{"formula": "PbS2 (lead disulfide)", "sg": "I4/mcm", "case": "uniaxial strain ε = +1.2% along [100]", "xc": "DFT-LDA", "V/N [Å³/atom]": 22}
{"formula": "ZrTi3S8", "sg": "R-3m", "case": "under an applied pressure of 6 GPa", "xc": "TM", "V/N [Å³/atom]": 18}
{"formula": "CTe2 (carbon ditelluride)", "sg": "Pa-3", "case": "under an applied pressure of 6 GPa", "xc": "rev-vdW-DF2", "V/N [Å³/atom]": 27}
{"formula": "Ta2Ru2VN5", "sg": "P-6m2", "xc": "DFT (PBEsol)", "V/N [Å³/atom]": 10}
{"formula": "RbO2Cl", "sg": "Cmcm", "case": "(001)-plane biaxial strain: -0.5%", "xc": "r2SCAN+D4", "V/N [Å³/atom]": 20}
{"formula": "GaAl3P3Sb", "sg": "Pmm2", "xc": "AM05", "V/N [Å³/atom]": 22}
{"formula": "Zr2SnGeO8", "sg": "Cmmm", "xc": "DFT (PBEsol)", "V/N [Å³/atom]": 12}
{"formula": "NaCa2AsO", "sg": "P4/mmm", "xc": "hybrid DFT (HSE06)", "V/N [Å³/atom]": 20}
{"formula": "InGaSe2I2", "sg": "P1", "xc": "r2SCAN+D3(BJ)", "V/N [Å³/atom]": 34}
{"formula": "Ga2AlPSb2", "sg": "P3m1", "case": "(10-10)-plane biaxial strain: +1%", "xc": "DFT (PBEsol)", "V/N [Å³/atom]": 26}
{"formula": "Ca2MgTe3", "sg": "P-3m1", "xc": "SCAN+rVV10", "V/N [Å³/atom]": 30}
{"formula": "Pt4NiAu", "sg": "P4/mmm", "xc": "hybrid DFT (HSE06)", "remark": "doubtful", "V/N [Å³/atom]": 15}
{"formula": "AgGaSnS4", "sg": "I-4", "xc": "mBEEF", "V/N [Å³/atom]": 25}
{"formula": "Mn2CoZn", "sg": "P4mm", "xc": "DFT (r2SCAN)", "V/N [Å³/atom]": 13}
{"formula": "CrIr5", "sg": "Cmmm", "xc": "r2SCAN+rVV10", "V/N [Å³/atom]": 14}
{"formula": "Na2Cu2HfTe4", "sg": "C2/m", "xc": "DFT (r2SCAN)", "V/N [Å³/atom]": 26}
{"formula": "Ti3MoSi2", "sg": "Fmm2", "xc": "DFT (r2SCAN)", "V/N [Å³/atom]": 15}
{"formula": "YZnSn2", "sg": "P4/nmm", "case": "(001)-plane biaxial strain: -1%", "xc": "r2SCAN+SOC", "V/N [Å³/atom]": 23}
{"formula": "Sn9C", "sg": "R3m", "xc": "vdW-DF3-opt1", "V/N [Å³/atom]": 31}
{"formula": "TiMoGe2Si2", "sg": "Amm2", "xc": "SOGGA", "V/N [Å³/atom]": 14}
{"formula": "Cd2ZnTe3", "sg": "P3m1", "case": "-0.5% biaxial strain in the (0001) plane", "xc": "SevenNet-0 (machine-learned potential)", "V/N [Å³/atom]": 34}
{"formula": "Zn2GaAl", "sg": "C2/m", "case": "under an applied pressure of 4 GPa", "xc": "hybrid DFT (HSE06)", "V/N [Å³/atom]": 15}
{"formula": "ZnAg3", "sg": "Pm-3m", "xc": "rMS-RPBEl", "V/N [Å³/atom]": 17}
{"formula": "MgPt6Ga", "sg": "P4/mmm", "xc": "DFT-LDA", "V/N [Å³/atom]": 15}